Compound  Case  Theory  Remark  BE(Si 2p3/2) relative to E_vac of the surface prior to adsorption (single-line experimental calibration) [eV]
hydroxylated m-HfO2(-111) with terminal and bridging OH coverages of 2.3 and 2.3 nm⁻²  Si atom (bonded to 2 H and N, and to 2 O of the surface) of intact adsorbed SiH3(NEt2), surface coverage 0.76 nm⁻²  r2SCAN ΔSCF on r2SCAN+rVV10 geometries  its lab check passed, but had no case like this  106.22